Crystal & Symmetry & Method & Remark & Formation energy from the elements [eV/atom] \\
\hline
LaNi4Ga6 & P-6m2 & LDA & doubtful: it includes the strain energy of another functional's geometry & -0.52 \\
Zr2TiTe6 & C2/m & rVV10 & - & -0.77 \\
monoclinic Pd5Ti2 & C2/c & r²SCAN-L & doubtful: it includes the strain energy of another functional's geometry & -0.51 \\
LaYTaNbO8 & C2 & PBEsol & - & -3.30 \\